Calculated properties

Crystal & Space group & Case & Functional & Remark & Result \\
\hline
K$_2$In$_2$S$_3$Te & #5 & under biaxial strain of +1% in the (010) plane & HSE06 & - & unit cell dimension a 11.97 angstrom; unit-cell parameter b 7.169 angstrom; c 7.504 angstrom; density 3.353 g cm⁻³; mean nearest-neighbor separation 2.674 angstrom; shortest Te nearest-neighbour distance 2.805 angstrom \\
C15 NpNi$_2$ & - & - & PBEsol & - & electronic density of states near the Fermi level (within about 0.2 eV) 1.999 states/eV per atom; spin polarization around the Fermi energy 65.20 %; maximum spin magnetic moment on a single atom 3.333 μB \\
Pb$_3$CdS$_4$ & #215 & - & PBEsol & - & enthalpy of formation -0.34 eV per atom \\
AuCd$_4$ & #139 & - & HSE12s & doubtful: it relaxed to a cell whose proportions differ from the given one's by over 8% & computed band-gap energy 0.00 eV \\
SrAg$_4$Ge$_3$ & #123 & - & HSE06 & - & lowest q = 0 optical phonon frequency ν$_{opt}$ (minus sign if imaginary) 50.67 cm⁻¹ \\
Ti3TaZn2C2 & P3m1 & - & SCAN & - & electronic density of states near the Fermi level (within about 0.2 eV) 0.541 states/eV per atom \\
Nb$_4$Ni$_3$Rh & #47 & - & PBEsol & without LO-TO splitting & highest optical phonon frequency at Γ 268 cm⁻¹ \\
Mn$_4$ZrFe$_5$ & #123 & at 6 gigapascals & PBEsol & - & average volume per atom 11.2 Å³ per atom \\
SrPd$_2$In & #51 & under biaxial strain of +1% in the (001) plane & vdW-DF-cx & - & electronic density of states near the Fermi level (within about 0.2 eV) 0.404 states/eV per atom \\
Zr$_4$Ni$_5$Au$_3$Sn$_4$ & #215 & - & HSE06 & doubtful: it includes the strain energy of another functional's geometry & enthalpy of formation -0.47 eV per atom \\
Ag$_{12}$CuAu & #65 & +0.5% axial strain in the [100] direction & SevenNet-l3i5 (machine-learned potential) & - & energy difference ΔE with respect to the unstrained lattice 0.057 meV per atom; σ (uniaxial, tension positive) 0.208 GPa \\
Nb2MnFeIr2Al2 & P-4m2 & -0.75% biaxial strain in the (001) plane & r2SCAN & - & net magnetic moment μ 0.12 μ_B/atom \\